Calculated properties

When Pt3S in Cmcm is calculated with MACE-MPA-0 (machine-learned potential) (remark: doubtful: it relaxed to a cell whose proportions differ from the given one's by over 8%), the G_VRH is 30.60 GPa, the E_VRH is 85.64 GPa, the Poisson's ratio from the Hill-averaged bulk and shear moduli is 0.399, the longitudinal sound speed in the polycrystalline material is 3.430 km s⁻¹, the shear sound speed (polycrystalline) is 1.405 km s⁻¹ and the Debye temperature derived from elastic moduli is 185.9 K.

We ran SevenNet-0 (machine-learned potential) on CsKAgAs in Ama2 and found that its G_VRH is 6.95 GPa, its E_VRH is 17.93 GPa, its frequency of the highest optical mode at Γ in the computed cell is 208.7 cm^-1, its ΔH_mix relative to Cs2AgAs (Cmcm) and K2AgAs (Cmcm) is 15.86 meV atom⁻¹, its Poisson's ratio from the Hill-averaged bulk and shear moduli is 0.290 and its longitudinal sound speed in the polycrystalline material is 2.377 km s⁻¹.